Crystal, Case, Theory, Remark, Electron Schottky barrier shift (positive if the effective work function rises) [eV]
Mg substituting for Hf in amorphous HfO2 sandwiched between Ru(0001) electrodes, "interface 1, 2.9 Å from the electrode's outermost plane, site bonded to 5 O and 3 Ru, 10.5×10¹³ /cm²", LAK, one site in one model; includes a wider rearrangement of the stack; another form of the defect shifts it differently; only its sign was checked against measurements, 0.55
H_i in an a-SiO2 stack between TaN(001) electrodes with 4.0 O/nm² in excess, "located in the electrode at a distance of 3.2 Å from interface #1, areal concentration 8.0×10¹³ cm⁻²", hybrid DFT (HSE06), one site in one model; only its sign was checked against measurements, -0.09
La_Si substitution in amorphous HfO2 and amorphous SiO2 stacked between TiN(001) electrodes with 1.7 more O atoms per nm², "3.5 Å from the electrode's outer plane at interface 2 (with the amorphous SiO2), in the amorphous SiO2, at a site bonded to 4 O, 8.6×10¹³ per cm²", DFT-PBEsol, one site in one model; the defect moves or rebonds away from this site; includes another atom's leaving its site; only its sign was checked against measurements, 0.63